- amorphous In-Ga-Zn oxide (In:Ga:Zn = 1:3:2), Ga atom (bonded to 4 O; 3.25 Å from the defect) at an O vacancy (charge 0; the missing O was bonded to 2 Ga and 1 Zn; nearest metals Ga at 1.7 Å, Ga at 1.7 Å, Zn at 2.8 Å, Ga at 3.2 Å and Ga at 3.3 Å): LAK on r2SCAN geometries (remark: such values missed their lab check; a learned potential made the glass; the sign means little, as η is near 1) nuclear quadrupole coupling constant C_Q of ⁷¹Ga -7.7 MHz
- amorphous oxide of In and Ga in the atomic ratio 1:2, Ga atom (bonded to 4 O; 3.40 Å from the defect) at interstitial H (charge -1; as H on metal; nearest metals Ga at 1.7 Å, In at 2.1 Å, Ga at 2.5 Å, Ga at 3.1 Å and Ga at 3.4 Å): LAK on r2SCAN geometries (remark: such values missed their lab check; a learned potential made the glass; usually not the lowest form at this charge) nuclear quadrupole coupling constant C_Q of ⁷¹Ga 16.3 MHz
- amorphous oxide of Ga and Zn in the atomic ratio 2:1, Ga atom (neighbours O at 1.84, 1.90, 2.04 and 2.18 Å; H at 1.55 Å; nearest metal Ga at 2.85 Å; 1.55 Å from the defect) at an O vacancy holding one H (charge -1; as H on metal; the missing O was bonded to 3 Ga; nearest metals Ga at 1.7 Å, Ga at 1.8 Å, Ga at 2.2 Å, Zn at 2.9 Å and Ga at 3.1 Å): HSE06 on r2SCAN geometries (remark: such values missed their lab check; a learned potential made the glass; metals trap two of the electrons) nuclear quadrupole coupling constant C_Q of ⁷¹Ga 26.1 MHz, asymmetry parameter η of the electric field gradient tensor 0.45
- amorphous oxide of Ga and Zn in the atomic ratio 1:1, Ga atom (bonded to 4 O at 1.84 to 1.89 Å) (the higher in coupling of 2 such), defect-free, quenched sample 4: r2SCAN with semicore states (remark: such values missed their lab check; a learned potential made the glass; the sign means little, as η is near 1) nuclear quadrupole coupling constant C_Q of ⁷¹Ga 17.7 MHz
- amorphous Ga-Zn oxide (Ga:Zn = 5:1), Ga atom (bonded to 4 O at 1.80 to 1.87 Å), defect-free, quenched sample 6: LAK on r2SCAN geometries (remark: such values missed their lab check; a learned potential made the glass) nuclear quadrupole coupling constant C_Q of ⁷¹Ga -15.7 MHz
- amorphous mixed oxide of indium, gallium and zinc in the atomic proportions 1:4:1, Ga atom (bonded to 5 O; to 4 O without the defect; 3.96 Å from the defect) at interstitial H (charge -1; as H on metal; nearest metals Ga at 1.6 Å, Zn at 2.4 Å, Ga at 2.8 Å, Zn at 2.9 Å and Ga at 3.0 Å): HSE06 on r2SCAN geometries (remark: such values missed their lab check; a learned potential made the glass; usually not the lowest form at this charge) nuclear quadrupole coupling constant C_Q of ⁷¹Ga -12.5 MHz
- amorphous Ga2O3, Ga atom (bonded to 4 O; 3.71 Å from the defect) at an O vacancy holding one H (charge +1; as H on metal; the missing O was bonded to 3 Ga; nearest metals Ga at 1.9 Å, Ga at 2.1 Å, Ga at 2.1 Å, Ga at 3.0 Å and Ga at 3.2 Å): HSE06 on r2SCAN geometries (remark: such values missed their lab check; a learned potential made the glass; the sign means little, as η is near 1) nuclear quadrupole coupling constant C_Q of ⁷¹Ga -22.4 MHz
- amorphous oxide of In and Ga in the atomic ratio 1:5, Ga atom (bonded to 4 O; 3.87 Å from the defect) at interstitial H (charge -1; as H on metal; nearest metals Ga at 1.5 Å, In at 2.3 Å, Ga at 2.3 Å, Ga at 3.5 Å and Ga at 3.5 Å): LAK on r2SCAN geometries (remark: such values missed their lab check; a learned potential made the glass; usually not the lowest form at this charge; includes a lasting rearrangement of the glass) nuclear quadrupole coupling constant C_Q of ⁷¹Ga -28.3 MHz
- amorphous oxide of Ga and Zn in the atomic ratio 1:2, Ga atom (bonded to 4 O; 3.81 Å from the defect) at an O vacancy (charge +2; the missing O was bonded to 1 Ga and 3 Zn; nearest metals Zn at 2.5 Å, Zn at 2.7 Å, Zn at 2.8 Å, Zn at 2.9 Å and Ga at 3.0 Å): r2SCAN (remark: such values missed their lab check; a learned potential made the glass; includes a lasting rearrangement of the glass; the sign means little, as η is near 1) nuclear quadrupole coupling constant C_Q of ⁷¹Ga 11.2 MHz, asymmetry parameter η of the electric field gradient tensor 0.91